At the DFT-HSE06 level, the point defect Al$_{\mathrm{Sn}}$ (6-fold site) in Sn$_{2}$Mn$_{2}$Cu [Pmma, orthorhombic] (25% Al doping) shows a density of states within about 0.4 eV of the Fermi level of 0.344 states/eV per atom, a spin polarisation near the Fermi level of -18.13 %, a net spin moment of the cell of 15.3 μB and a largest spin moment on one atom of 4.181 μB.
At the HSE12 level, Si substituting for Ge in La4Ge3 [I-43d] (1 in 12) shows a density of states within about 0.4 eV of the Fermi level of 0.263 states/eV per atom.
According to r²SCAN+rVV10, the point defect Zn$_{\mathrm{Ge}}$ (9-fold site) in Pd$_{6}$BaGe$_{4}$ [P$\bar{6}$m2, hexagonal] (substitution level 1/12) has a substitution energy of 0.01 eV.
At the PBEsol+DMFT level, the point defect Al$_{\mathrm{Si}}$ in Fe$_{2}$CaSi$_{2}$ [I4/mmm, tetragonal] (substitution level 1/10) shows a largest lasting moment of a d shell in the paramagnet of 1.246 μB and a largest instantaneous moment of a d shell of 2.050 μB.
According to rVV10, a sheet of CaTlBr3 [P21/m] (2 layers) has a mean electron effective mass of 0.77 m_e.
According to HISS, LuLiSe$_{2}$ [R$\bar{3}$m, rhombohedral] has a bulk modulus of 47 GPa.
According to HSE12, Rh5In7 [I4mm] has a density of states within about 0.4 eV of the Fermi level of 0.410 states/eV per atom.
At the OFR2 level, La3IrIn3Sn2 [P-62m] (remark: doubtful: it includes the strain energy of another functional's geometry) shows a formation energy of -0.78 eV/atom.
At the DFT-HSE06 level, the (001) CuAg$_{2}$Co$_{2}$ surface [C2/m, monoclinic] (film 5.5 angstroms in thickness) (remark: doubtful: it includes the strain energy of another functional's geometry) shows a surface energy of 1.10 J/m2.
At the DFT-r2SCAN level, the (010) ordered In$_{0.5}$Ga$_{0.5}$P surface [Cm, monoclinic] (film 6.0 angstroms in thickness) shows an ionization energy of 5.51 eV.
According to rVV10, a sheet of MnS6F2 [C2/m] (1 layer) (remark: not the ground state) has an electron affinity of 4.41 eV.
At the DFT-HSE06 level, the (110) surface of Sc5CoAg4 [P4/mmm] (9.2 Å film) shows a density of states within about 0.2 eV of the Fermi level of 0.628 states/eV per atom, a spin polarisation near the Fermi level of -1.76 % and a largest spin moment on one atom of 1.783 μB.
At the HSE12s level, Al$_{6}$CuNi$_{3}$ [P3m1, trigonal] shows a density of states within about 0.4 eV of the Fermi level of 0.179 states/eV per atom.
According to DFT-r2SCAN, the (001) Ni$_{6}$Pt$_{5}$Co surface [Immm, orthorhombic] (film 16.8 angstroms in thickness) has a mean distance to the nearest neighbour of 2.538 Å, a distance between the film's outermost nuclei of 15.07 Å and a shortest distance between two atoms of 2.435 Å.
At the DFT-r2SCAN level, the point defect Vac$_{\mathrm{Hg}}^{0}$ in NiHg$_{2}$TeO$_{6}$ [R$\bar{3}$, rhombohedral] (40-atom supercell, elemental reference states) (remark: not the ground state) shows a formation energy of 3.20 eV.
According to DFT-HSE06, the point defect Br$_{\mathrm{N}}$ (site 1 of 2) in ditantalum nitride (Ta$_{2}$N) [P$\bar{3}$1m, trigonal] (substitution level 1/9) has a density of states within about 0.4 eV of the Fermi level of 0.400 states/eV per atom.
According to DFT-r2SCAN, the point defect Pd$_{\mathrm{Ir}}$ (site 1 of 3) in Ir$_{4}$ScLa$_{2}$Sb$_{3}$ [C222, orthorhombic] (substitution level 1/12) has a density of states within about 0.4 eV of the Fermi level of 0.598 states/eV per atom.
At the rSCAN level, the point defect Se$_{\mathrm{Sn}}^{0}$ (next to 5 S and 1 Se) in a sheet of Sn$_{3}$S$_{4}$Se$_{2}$ (cell size N$_{atoms}$ = 27) shows an ionization energy of 6.56 eV.
According to DFT-r2SCAN, P substituting for Se (site 2 of 2) in Ca2MgSe3 [Immm] (1 in 15) has a substitution energy of 3.23 eV.
At the DFT-r2SCAN level, AlHg$_{2}$KS$_{4}$ [I222, orthorhombic] shows a mean electron effective mass of 0.30 m_e.
At the DFT-PBEsol level, a neutral In-on-La antisite (site 3 of 5) in La14InAl [P4/mmm] (32-atom cell) shows a density of states within about 0.4 eV of the Fermi level of 1.345 states/eV per atom.
According to N12, the point defect Au$_{\mathrm{Pd}}$ in Pd$_{2}$BaP [I4$_{1}$/amd, tetragonal] (substitution level 1/16) (remark: doubtful: it includes the strain energy of another functional's geometry) has a substitution energy of 0.14 eV.
At the PET-MAD-S 1.6 (machine-learned potential) level, AgPd$_{8}$ [C2/m, monoclinic] shows a volume of 15.2 Å³/atom.
According to DFT-PBEsol, the point defect Cu$_{\mathrm{Ga}}$ in Al$_{3}$Ga$_{2}$Ba$_{3}$ [P6$_{3}$/mmc, hexagonal] (substitution level 1/8) has a density of states within about 0.4 eV of the Fermi level of 0.484 states/eV per atom.